DFT results

We ran r²SCAN + SOC on hole transport in MoLi₆N₄ in P4₂/nmc and found that its Seebeck coefficient α for a doping density of 1e+18/cm³ at 600 K is 735 μV/K, its Seebeck coefficient α for a doping density of 1e+19/cm³ at 600 K is 537 μV/K, its Seebeck coefficient α for a doping density of 1e+20/cm³ at 600 K is 343 μV/K and its Seebeck coefficient α for a doping density of 1e+21/cm³ at 600 K is 170 μV/K.
When Ba4Si2Te5Se3 in P1 is calculated with r²SCAN and r²SCAN+rVV10, the largest component of the Pockels tensor is 1.14 pm/V, the largest EO figure of merit n³r is 17.1 pm/V and the largest electro-optic n³r normalised to the permittivity along the field is 1.52 pm/V.